First-principles data

ScNbCo2Sb2 (P-4m2, #115)
functional: PBE
magnetization M: 0.00 μB per atom

KLaSiS4 (P21)
functional: r²SCAN+rVV10
formation energy: -1.71 eV atom⁻¹

LiScGe2O6 (Pmc2_1, #26)
functional: r2SCAN
formation energy: -2.38 eV atom⁻¹

NaMnWCl6 (R3, #146)
functional: r²SCAN+U
mean atomic volume: 24.1 Å³/atom

Li2PbF6 (P-31m, #162)
functional: HSEsol
mean atomic volume: 11.1 Å³/atom

YNi3B (Pm-3m, #221)
functional: r2SCAN
formation energy: -0.36 eV atom⁻¹

NiCrF6 (I4/m, #87)
functional: r²SCAN+U
mean atomic volume: 13.1 Å³/atom

CuSbF7 (Imma, #74)
functional: r2SCAN
maximum on-site magnetic moment: 0.75 μ_B
saturation magnetization: 0.00 T
energy gain of the FM state over the most stable alternative spin configuration: -37 meV per magnetic atom

PbThF6 (P21/m)
functional: r²SCAN+rVV10
mass density: 8.27 g/cm^3
E_coh: 5.65 eV atom⁻¹

AgZnVO4 (Pc, #7)
functional: PBEsol
mean atomic volume: 15.0 Å³/atom

BaCrHO2 (Cmcm)
functional: PBE
magnetization M: 0.00 μB per atom

HfBeSi (P6_3/mmc, #194)
functional: r2SCAN
modulus of rigidity: 126.8 GPa
Young modulus: 298 GPa

Tl2GeTe5 (I4/mcm, #140)
functional: PBE
magnetization M: 0.00 μB per atom

U2Ge (Pnma, #62)
functional: r2SCAN
formation energy: -0.33 eV atom⁻¹

MgSnN2(010) surface (Pna2_1, #33), against: water
functional: r2SCAN
ionisation energy I at the semilocal level: 5.61 eV
electron affinity χ from a semilocal functional: 3.99 eV

WOs8Pd (Amm2, #38)
functional: r2SCAN
B_0: 391 GPa